Simulation summary

Formula & Space group & System & Theory & Remark & Result \\
\hline
yttrium tin selenide (Y₅SnSe₄) & #87 & iodine replacing selenium, 1 out of 12 & OFR2 & - & density of states within about 0.4 eV of the Fermi energy 0.445 states/eV per atom \\
Ti₆HfCN₆ & #160 & - & hybrid DFT (HSE06) & - & density of states within about 0.4 eV of the Fermi energy 0.302 states/eV per atom \\
barium calcium nickel germanide (BaCaNi₄Ge₂) & #187 & platinum replacing nickel (6-fold site), 1 out of 16 & hybrid DFT (HSE06) & - & density of states within about 0.4 eV of the Fermi energy 0.436 states/eV per atom \\
La₄GeAsS₂ & #10 & neutral arsenic vacancy, supercell size: 32 atoms & HISS & - & density of states within about 0.4 eV of the Fermi energy 0.277 states/eV per atom \\
Hf₂Mo₂C₃Si & #156 & - & LAK & - & density of states within about 0.4 eV of the Fermi energy 0.399 states/eV per atom \\
MgZr2N3 & Pnma & Cd substituting for Mg, 1 in 8 & DFT (r2SCAN) & - & density of states within about 0.4 eV of the Fermi energy 0.164 states/eV per atom \\
hafnium gallium nitride (Hf₂GaN) & #166 & lead replacing hafnium, 1 out of 14 & optB88-vdW & - & density of states within about 0.4 eV of the Fermi energy 0.366 states/eV per atom \\
AlB2-type tantalum diboride & - & silver replacing tantalum, 1 out of 24 & vdW-DF3-opt2 & - & density of states within about 0.4 eV of the Fermi energy 0.312 states/eV per atom \\
intermetallic Au₃AgBi₂In₂ & #47 & - & OFR2 & - & density of states within about 0.4 eV of the Fermi energy 0.404 states/eV per atom \\
intermetallic Zr₂AgAl & #123 & zinc replacing aluminum, 1 out of 8 & DFT (r2SCAN) & - & density of states within about 0.4 eV of the Fermi energy 0.738 states/eV per atom \\
Sr4MoAlO8 & Cmmm & neutral Mo interstitial, 28-atom cell & BEEF-vdW & - & density of states within about 0.4 eV of the Fermi energy 0.256 states/eV per atom; spin polarisation of the electronic states near the Fermi level 46.14 %; total spin moment per cell 6.731 μ_B \\
In₃N₂P & #156 & neutral nitrogen vacancy (site 2 of 4), supercell size: 36 atoms & hybrid DFT (HSE06) & - & density of states within about 0.4 eV of the Fermi energy 0.115 states/eV per atom \\
Cu₂ZnGeS₂Te₂ & #42 & - & SG4 & - & density of states within about 0.4 eV of the Fermi energy 0.160 states/eV per atom \\
intermetallic HfZr₅In₆ & #71 & scandium replacing zirconium (site 3 of 3), 1 out of 15 & hybrid DFT (HSE06) & - & density of states within about 0.4 eV of the Fermi energy 0.518 states/eV per atom \\
yttrium bismuth oxide (Y₂BiO₂) & #139 & erbium replacing yttrium, 1 out of 10 & DFT (PBEsol) & doubtful & density of states within about 0.4 eV of the Fermi energy 0.350 states/eV per atom \\
intermetallic Ca₂MgZn₄Al₃ & #21 & silicon replacing aluminum (5-fold site), 1 out of 9 & DFT (r2SCAN) & - & density of states within about 0.4 eV of the Fermi energy 0.380 states/eV per atom \\
titanium vanadium molybdenum carbide (Ti₆VMoC₄) & #160 & neutral carbon vacancy (next to 1 Mo, 4 Ti and 1 V), supercell size: 24 atoms & hybrid DFT (HSE06) & - & density of states within about 0.4 eV of the Fermi energy 0.514 states/eV per atom \\
Pd4Al & P213 & - & HSE12 & - & density of states within about 0.4 eV of the Fermi energy 0.282 states/eV per atom \\
intermetallic La₂Pd₃ZnSn₄ & #21 & silver replacing palladium (5-fold site), 1 out of 9 & DFT (PBEsol) & - & density of states within about 0.4 eV of the Fermi energy 0.439 states/eV per atom \\
magnesium titanium indium nitride (MgTi₄InN₂) & #187 & - & r²SCAN+SOC & - & density of states within about 0.4 eV of the Fermi energy 0.536 states/eV per atom \\
hafnium zirconium oxide (Hf₃ZrO) & #166 & titanium replacing zirconium, 1 out of 7 & DFT (r2SCAN) & - & density of states within about 0.4 eV of the Fermi energy 0.685 states/eV per atom \\
Sc₂AsSe & #123 & - & BEEF-vdW & - & density of states within about 0.4 eV of the Fermi energy 0.417 states/eV per atom \\
MoWPt4 & C2/m & - & LDA (VWN) & - & density of states within about 0.4 eV of the Fermi energy 0.561 states/eV per atom \\
intermetallic Zr₂TiNi & #123 & - & DFT (r2SCAN) & - & density of states within about 0.4 eV of the Fermi energy 1.049 states/eV per atom \\
pentatitanium trisilicide & #193 & tungsten replacing titanium (8-fold site), 1 out of 20 & DFT (PBEsol) & - & density of states within about 0.4 eV of the Fermi energy 0.708 states/eV per atom \\
intermetallic MgZrRh & #62 & - & BEEF-vdW & - & density of states within about 0.4 eV of the Fermi energy 0.631 states/eV per atom \\
strontium plutonium oxide (SrPuO₄) & #166 & - & DFT (PBEsol) & doubtful & density of states within about 0.4 eV of the Fermi energy 0.634 states/eV per atom; spin polarisation of the electronic states near the Fermi level 99.99 % \\
NiAs-type AlP & P63/mmc & - & SCAN & - & density of states within about 0.4 eV of the Fermi energy 0.152 states/eV per atom \\
Sc2Zn3Si & Fmmm & - & DFT (PBEsol) & - & density of states within about 0.4 eV of the Fermi energy 0.545 states/eV per atom \\
intermetallic La₂GaAl₅ & #38 & - & hybrid DFT (HSE06) & - & density of states within about 0.4 eV of the Fermi energy 0.264 states/eV per atom \\
Pd3In & Pm-3m & Co substituting for Pd, 1 in 24 & DFT (r2SCAN) & - & density of states within about 0.4 eV of the Fermi energy 0.577 states/eV per atom; spin polarisation of the electronic states near the Fermi level -7.30 %; total spin moment per cell 3.229 μ_B; largest atomic spin magnetic moment 2.329 μ_B \\
lanthanum yttrium telluride (LaY₃Te₄) & #65 & neutral tellurium vacancy (next to 1 La and 5 Y), supercell size: 48 atoms & r²SCAN+rVV10 & - & density of states within about 0.4 eV of the Fermi energy 0.603 states/eV per atom \\